DFT results

According to DFT (r2SCAN), Pb3Cl4Br2 (P-3m1) has a formation energy of -1.30 eV per atom.
According to DFT (r2SCAN), WNi2 (Cmcm) (biaxially strained by +2% in the (001) plane, cell otherwise fixed) has a density of states within about 0.2 eV of the Fermi level of 0.731 states/eV per atom, an energy relative to the unstrained cell of 18.05 meV/atom and a mean in-plane stress, positive in tension of 11.65 GPa.
According to DFT (r2SCAN), YGeTaO6 (P312) ((0001)-plane biaxial strain: -3%) has an onset of strong absorption (10 per μm) of 4.984 eV, a reflectance at 589 nm of 12.35 %, a refractive index at 589 nm of 2.084, an extinction coefficient at 589 nm of 0.000, a refractive index at 193 nm of 2.094 and an extinction coefficient at 193 nm of 0.806.
At the mBJ level, KRuS3 (R-3m) shows a calculated band gap of 0.00 eV.